gaseous Fe(CO)(NO)2, name: carbonyldinitrosyliron
functional: ωB97X-D3(BJ)
zero-point energy: 0.584 eV
lowest harmonic vibrational wavenumber: 41 cm^-1
highest normal-mode frequency (harmonic): 2196 cm^-1

amorphous In-Zn oxide (In:Zn = 2:1), H atom (of a hydroxyl; nearest O at 0.984 and 1.73 Å; its O has Zn at 1.96 Å (which has 4 O), In at 2.30 Å (5 O), In at 2.49 Å (7 O)) at interstitial H (charge -1; as a hydroxyl; nearest metals In at 2.3 Å, Zn at 2.3 Å, In at 2.4 Å, In at 2.5 Å and In at 2.9 Å)
functional: DFT (r2SCAN)
remark: such values missed their lab check, which had only other elements; a learned potential made the glass; it may ionize in a larger cell; metals trap two of the electrons, and in HSE06 such forms are almost never as stable as charge +1; includes a lasting rearrangement of the glass
²H quadrupole coupling constant C_Q: 0.229 MHz
electric-field-gradient (EFG) asymmetry η: 0.05